Q: What does DFT-r2SCAN give for Fe₅Co₅Al₆Si₄ in #82 (element: Fe)?
A: The maximum isomer shift difference Δδ between ⁵⁷Fe sites is 0.02 mm/s and the ΔEQ(⁵⁷Fe) is 0.09 mm/s.

Task: estimate the DFT-r2SCAN result for ThSn₄ in #123.
Answer: average volume per atom 27.6 Å³ per atom

Task: estimate the r2SCAN+rVV10 result for GaSb(BO₃)₂(10-14) surface in #148.
Answer: specific surface energy 0.43 J/m^2

Q: What does DFT-r2SCAN give for beta-HfMo₂O₈?
A: The net magnetization is 0.00 Bohr magnetons per atom.

Q: What does HISS give for GaAlN₂ in #160?
A: The theoretical HISS band gap is 4.91 eV and the offset of the lowest direct gap above the band gap calculated with HISS is 0.00 eV.

Task: estimate the DFT-r2SCAN result for LiTaIrIn in #216.
Answer: theoretical minimum direct band gap 1.62 eV

Q: What does DFT-r2SCAN give for SrAcGaTiO₆(102) surface in #131?
A: The specific surface energy is 1.40 J/m^2.

Q: What does perturbation theory (r2SCAN) give for Cu₂InBSe₄ in #82?
A: The electronic contribution to the dielectric constant as entered in AMSET is 9.3.

Task: estimate the DFT-r2SCAN result for Ca₂Th₃BAs₃ in #193.
Answer: Young's modulus 96 GPa

Task: estimate the a photodiode's simulation (drift-diffusion, with HSE06's gap and AMSET on r2SCAN's bands) result for NaLiZn₄In₂Te₈ in #81.
Answer: photodetector bandwidth 36.21 GHz, bandwidth-efficiency product 36.18 GHz, photodiode saturation current density 5519.4 A/cm² and QE (λ = 470 nm) 100 %

Q: What does r2SCAN+rVV10 give for Tm₃As₂S₃ in #139?
A: The width of the spectral range with hyperbolic behavior is 1.65 eV, the chroma √(a*² + b*²) is 20, the lightness L* is 63, the a* (redness/greenness) is 11, the b* is 17 and the lowest of the three principal plasma energies is 0.59 eV.

Q: What does DFT-r2SCAN give for CuNi2O4 in Fd-3m?
A: The theoretical band gap is 0.00 eV.

Q: What does DFT-r2SCAN give for LiPt₄InBi₃ in #187?
A: The D_calc is 13.72 g/cm^3, the ΔE vs. competing phases is 79 meV/atom, the cohesive energy per atom is 4.11 eV atom⁻¹ and the DOS at the Fermi level is 0.39 per eV per atom.

Task: estimate the r2SCAN+rVV10 result for TaAs₂(20-1) surface in #12.
Answer: specific surface energy 1.43 J/m^2

Task: estimate the r2SCAN+rVV10 result for KPb₄LaSe₆(100) surface in #141.
Answer: ionisation energy 4.54 eV

Q: What does DFT-HSE06 give for AgAs2 in P21/c?
A: The average volume per atom is 23.0 Å³ per atom.

Q: What does DFT-r2SCAN give for SrCa₆Pd₃O₁₂ in #13?
A: The formation energy is -2.28 eV atom⁻¹.

Q: What does DFT-r2SCAN give for CsBeB₃O₆ in #33?
A: The theoretical band gap is 6.05 eV.

Task: estimate the Boltzmann equation in r2SCAN result for tetragonal PbTeO₃ (temperature: 300).
Answer: r²SCAN-calculated mean κph at 300 K 0.77 W/m·K, minimum principal component of κph(300 K) from the BTE at the r²SCAN level 0.70 W/m·K, ratio of largest to smallest principal lattice thermal conductivity at 300 K from the phonon Boltzmann equation at the r²SCAN level 1.17, average relative linewidth ⟨Γ/ω⟩ at 300 K from the r2SCAN phonon Boltzmann equation 7.02 % and coherence fraction κC/(κP + κC) at 300 K from r2SCAN BTE calculations 42.30 %

Task: estimate the r2SCAN+rVV10 result for Ti3SnO8 in Immm.
Answer: theoretical band gap 2.21 eV

Q: What does Boltzmann equation in PET-MAD, on a structure that the potential relaxed and DFT didn't give for Ga5O3(BO3)3 in R-3c (temperature: 300)?
A: The Tr(κL)/3 at 300 K (BTE, ML interatomic potential) is 4.71 W/m·K, the lattice thermal conductivity along the most conductive direction at 300 K from the Boltzmann transport equation with a machine-learned potential is 5.00 W/m·K, the lattice contribution to the thermal conductivity at 300 K, minimized over direction (Boltzmann equation, ML interatomic potential) is 4.14 W/m·K, the max/min LTC anisotropy at 300 K (MLIP-BTE) is 1.21, the κL,avg (300 K, isotopically pure, BTE, MLIP) is 4.74 W/m·K and the mean relative phonon linewidth at 300 K (BTE, machine-learning potential) is 2.15 %.

Q: What does DFT-r2SCAN give for ZrCuAl₄ in #139?
A: The electrical resistivity at 300 K is 14.1 micro-ohm cm.

Q: What does DFT-r2SCAN give for RbAgAu₄ in #65?
A: The net magnetization is 0.00 Bohr magnetons per atom.

Task: estimate the DFT-r2SCAN result for Hg₃BeS₄(114) surface in #121.
Answer: specific surface energy 0.36 J/m^2